First-principles data

| Formula | System | Theory | Remark | Result |
|---|---|---|---|---|
| atomic N adsorbed on Mo(110) precovered with 23.2 B per nm² | 1.12 nm² cell | RPBE//rev-vdW-DF2 | the same calculation in rev-vdW-DF2 missed its lab check on clean surfaces | energy of formation from NH3(g) and H2(g) 0.08 eV; weakening of adsorption relative to the clean surface (positive if weaker) 0.67 eV |
| TaNBr2(ads) on nitrogen-terminated ε-TaN(10-11) | - | r²SCAN+rVV10//rev-vdW-DF2 | the same calculation in rev-vdW-DF2 missed its lab check | E_f (vs. Ta(s), HBr(g), NH3(g), H2(g)) -5.92 eV |
| SiHI2(ads) on Mo3Si(110) with Si termination | - | rev-vdW-DF2 | this method missed its lab check; some starts fell apart, so it may be short-lived | formation energy w.r.t. HI(g) + SiH4(g) + H2(g) -3.33 eV |
| cyclic C(C(C)(CH3))CHCHC(CH3)CHCH adsorbed on Ru(0001) | - | r²SCAN+rVV10//rev-vdW-DF2 | the same calculation in rev-vdW-DF2 missed its lab check | energy of formation from CH4(g) and H2(g) 7.70 eV |
| SiH3SiH2* on Si-precovered Rh(111), 9.9 Si nm⁻² | A = 1.01 nm² | rev-vdW-DF2 | this method missed its lab check on clean surfaces | energy of formation from SiH4(g) and H2(g) -0.89 eV |
| CH2CHCHN(CH2)CH2(ads) on NiSi2(111) with Si termination | - | r²SCAN+rVV10//rev-vdW-DF2 | the same calculation in rev-vdW-DF2 missed its lab check | formation energy w.r.t. CH4(g) + NH3(g) + H2(g) 5.46 eV |
| AlCl2 adsorbed on Al-terminated γ-TiAl(110) | - | RPBE//rev-vdW-DF2 | the same calculation in rev-vdW-DF2 missed its lab check | energy of formation from Al(s), HCl(g) and H2(g) -2.94 eV |
| CHC on the mixed nickel/silicon-terminated NiSi (111) surface | - | RPBE//rev-vdW-DF2 | the same calculation in rev-vdW-DF2 missed its lab check | energy of formation from CH4(g) and H2(g) 3.65 eV |
| TiCl on the mixed nitrogen/titanium-terminated TiN (100) surface | - | r²SCAN+rVV10//rev-vdW-DF2 | the same calculation in rev-vdW-DF2 missed its lab check | energy of formation from Ti(s), HCl(g) and H2(g) -0.87 eV |
| N on O's site in amorphous In-Ga-Zn oxide (In:Ga:Zn = 1:1:4) | at an O site originally bonded to Ga at 1.84 Å, Ga at 1.88 Å, Zn at 2.02 Å, Zn at 2.25 Å, Fermi level at the conduction band minimum, against ½N2 and ½O2 | DD-PBE0 | a learned potential made the glass; not checked against measurements, and a related check on crystals missed; one site in one model | E_form, charge state +1 5.46 eV |
| an interstitial O2 molecule in amorphous InGaZnO4 | at a site beside a void where it rests at charge 0 as a triplet O2 molecule, with O bonded to no metal, and O bonded to no metal, Fermi level at the conduction band minimum, against O2 gas | DD-PBE0 | a learned potential made the glass; not checked against measurements, and a related check on crystals missed; without dispersion; one site in one model | E_form, charge state 0 0.23 eV |
| O vacancy in the vicinity of the a-In3GaZn2O8/a-Al2O3 interface | 6.7 Å into a-In3GaZn2O8 from interface 2, 4 In neighbors, EF = E_VBM(a-In3GaZn2O8), O2 molecule reference | r2SCAN | one site in one model; not checked against measurements | E_form(q = 0) 2.91 eV |
| self-adatom on bcc W(110) | larger simulation cell, 126 sites, ideal bulk termination | PBEsol | not checked against measurements | energy of formation, E_f, measured from the bulk 1.49 eV |
| H2 as a molecular interstitial in an amorphous oxide with cation composition In:Ga = 2:1 | mean for sites next to voids, Fermi energy at the conduction band edge, with respect to gaseous H2 | HSE06 | a learned potential made the glass; not checked against measurements | E_f(intact H2, q = 0) 0.37 eV |
| AlF2 adsorbate on Pt(111) | - | RPBE//rev-vdW-DF2 | the same calculation in rev-vdW-DF2 missed its lab check | energy of formation from Al(s), HF(g) and H2(g) -3.75 eV |
| surface-bound PtCl(CO) on PtSi (011) in the b < a < c axis setting, Si-terminated | - | r²SCAN+rVV10//rev-vdW-DF2 | the same calculation in rev-vdW-DF2 missed its lab check | formation energy relative to Pt(s), CH4(g), H2O(g), HCl(g) and H2(g) 0.33 eV |
| substitutional F at the O site in a-InGaZnO with In:Ga:Zn = 4:1:1 | on O site, pre-defect bond distances to Ga/In/In = 1.82/2.11/2.17 Å, EC − EF = 0, w.r.t. ½F2 and ½O2 | HISS | a learned potential made the glass; not checked against measurements; one site in one model | E_form, charge state +1 -0.96 eV; E_form, charge state -1 1.68 eV |
| self-trapped hole center in the peroxide configuration (q = +2) in amorphous In-Ga-Zn oxide (2:1:3 cation ratio) | on atoms within a few Å of an O site at the top of the valence band, originally bonded to Zn at 1.93 Å, Zn at 1.95 Å, Zn at 2.00 Å, In at 2.52 Å, Fermi level at the conduction band minimum, against the perfect film | HSE06 | a learned potential made the glass; not checked against measurements, and a related check on crystals missed; one site in one model | E_form, charge state +2 2.73 eV |
| chlorine incorporated in place of oxygen in an amorphous In-Ga-O network (In-to-Ga ratio of 1 to 2) | average over sites, Fermi energy at the conduction band bottom, with respect to ½Cl2 and ½O2 | HISS | a learned potential made the glass; not checked against measurements | E_form, charge state +1 2.63 eV |
| substitutional Cl at the O site in a-InGaZnO with In:Ga:Zn = 10:1:1 | average over sites, Fermi energy at the conduction band bottom, with respect to ½Cl2 and ½O2 | HSE06 (relaxed in HSE06) | a learned potential made the glass; not checked against measurements; the sites that gave a value needn't be typical; some sites trap no further electrons; some of its traps are shallow in r2SCAN, and may ionise in a larger cell | E_form, charge state -1 2.96 eV |
| SiCl adsorbed on Si-terminated Mo5Si3(110) | - | optB88-vdW//rev-vdW-DF2 | the same calculation in rev-vdW-DF2 missed its lab check | formation energy w.r.t. SiH4(g) + HCl(g) + H2(g) -1.44 eV |
| cyclo[CH2CH2CHCHCH] adsorbed on Si-terminated TaSi2(10-12) | - | rev-vdW-DF2 | this method missed its lab check | energy of formation from CH4(g) and H2(g) 4.10 eV |
| CH3NH on Al-terminated θ-CuAl2(001) | - | rev-vdW-DF2 | this method missed its lab check | formation energy w.r.t. CH4(g) + NH3(g) + H2(g) -0.27 eV |
| Co(NO) on the mixed cobalt/silicon-terminated CoSi (100) surface | - | RPBE//rev-vdW-DF2 | the same calculation in rev-vdW-DF2 missed its lab check | E_f (vs. Co(s), NH3(g), H2O(g), H2(g)) 2.60 eV |
| Ga on Hf's site near the interface of amorphous HfO2 on amorphous InGaZn4O7 | 3.8 Å into the amorphous HfO2 from interface 1, at a site bonded to 7 O, Fermi level at the VBM of amorphous InGaZn4O7, against α-Ga and hcp Hf | r2SCAN | one site in one model; includes a wider rearrangement of the stack; not converged with the cell's size; not checked against measurements | E_form(q = 0) 7.31 eV |
| CH3CCH2/TiSi2(021) adsorption system (C49 phase, Si outermost layer, axes ordered a < c < b) | - | rev-vdW-DF2 | this method missed its lab check | energy of formation from CH4(g) and H2(g) 2.23 eV |
| CH3C(CH2)CH2 on the mixed aluminum/scandium-terminated Al3Sc (111) surface | - | optB88-vdW//rev-vdW-DF2 | the same calculation in rev-vdW-DF2 missed its lab check | energy of formation from CH4(g) and H2(g) 2.86 eV |
| O vacancy in the vicinity of the a-Al2O3/a-HfO2 interface | interface 2, depth 1.9 Å into a-Al2O3, CN(Al) = 3, CN(Hf) = 1, Fermi energy at the a-HfO2 VBM, molecular O2 as reference | HSE06 | one site in one model; not checked against measurements | E_form(q = 0) 6.10 eV |
| N on O's site in amorphous In-Ga-Zn oxide (In:Ga:Zn = 1:4:1) | at an O site originally bonded to Zn at 1.96 Å, Zn at 1.98 Å, Ga at 2.02 Å, In at 2.17 Å, Fermi level at the conduction band minimum, against ½N2 and ½O2 | HSE06 (relaxed in HSE06) | a learned potential made the glass; not checked against measurements, and a related check on crystals missed; one site in one model | E_form, charge state 0 4.90 eV; E_form, charge state -1 3.51 eV |
| O interstitial in amorphous Ga2O3 | site that forms a peroxide in charge state 0, with O–Ga bond lengths of 2.07 and 2.08 Å for one O and 1.92 and 1.96 Å for the other, EF at the CBM, referenced to ½O2 | r2SCAN | a learned potential made the glass; not checked against measurements, and a related check on crystals missed; one site in one model | E_form, charge state 0 0.55 eV; E_form, charge state -2 -1.84 eV |
| CH2CCCHCHCH on the mixed aluminum/iridium-terminated IrAl (110) surface | - | optB88-vdW//rev-vdW-DF2 | the same calculation in rev-vdW-DF2 missed its lab check | energy of formation from CH4(g) and H2(g) 6.65 eV |
| interstitial O in amorphous In-Ga-Zn oxide (In:Ga:Zn = 3:1:1) | at a site where it rests at charge 0 as a peroxide ion, with O bonded to In at 2.19 Å, In at 2.25 Å, and O bonded to Zn at 2.05 Å, In at 2.23 Å, Fermi level at the conduction band minimum, against ½O2 | HISS | a learned potential made the glass; not checked against measurements, and a related check on crystals missed; one site in one model | E_form, charge state 0 0.73 eV |